Simulation summary

Formula & Space group & Method & Result \\
\hline
Tl4ZrS4 & P-1 & r2SCAN+rVV10 & hole effective mass at 16° from [1−10] 1.2 mₑ; hole effective mass at 13° from the normal to the ab plane 1.9 mₑ; hole effective mass at 10° from [110] 3.0 mₑ \\
C6H4AgN3O3 & P-1 & r2SCAN+rVV10 & effective hole mass at 9 degrees from the direction perpendicular to the a–c plane 3.2 mₑ; effective hole mass along a direction 9° from the a axis 9.2 mₑ \\
monoclinic Na3Mg2MoO6 & C2/m & r2SCAN+U & hole eff. mass (b direction) 7.5 mₑ; effective hole mass along a direction 6° from the a axis 15 mₑ \\
trigonal Ti3TeCl7 & P3m1 & r2SCAN+U+rVV10 & basal-plane hole effective mass 3.3 mₑ; c-axis hole mass mh,c 6.8 mₑ \\
monoclinic Ca6PN2Br3 & C2/m & r²SCAN & effective hole mass along a direction 15° from the a axis 9.4 mₑ; hole eff. mass (b direction) 11 mₑ; hole effective mass at 15° from the normal to the ab plane 24 mₑ \\
In3GaO6 & Cmc21 & r²SCAN & c-axis hole mass mh,c 0.80 mₑ; hole eff. mass (b direction) 18 mₑ; mh* along a 27 mₑ \\
RbYHgS3 & Cmcm & r2SCAN+rVV10 & mh* along a 0.88 mₑ; hole eff. mass (b direction) 1.8 mₑ; c-axis hole mass mh,c 2.1 mₑ \\
orthorhombic CsIrTeO6 & Imma & r²SCAN & c-axis hole mass mh,c 2.3 mₑ; mh* along a 2.4 mₑ; hole eff. mass (b direction) 4.4 mₑ \\
Ba3PaPu2O9 & C2/m & r²SCAN & hole eff. mass (b direction) 47 mₑ; hole effective mass at 20° from [101] 47 mₑ \\
KSrVCl6 & P-31c & r2SCAN+U+rVV10 & basal-plane hole effective mass 16 mₑ; c-axis hole mass mh,c 38 mₑ \\
monoclinic IrI3 & C2/m & r2SCAN+rVV10 & mh* along a 1.1 mₑ; hole eff. mass (b direction) 1.6 mₑ; hole effective mass perpendicular to the ab plane 2.1 mₑ \\
monoclinic NaNpI4 & C2/m & r2SCAN+rVV10 & hole eff. mass (b direction) 1.3 mₑ; hole effective mass at 13° from the normal to the ab plane 2.3 mₑ; effective hole mass along a direction 13° from the a axis 7.4 mₑ \\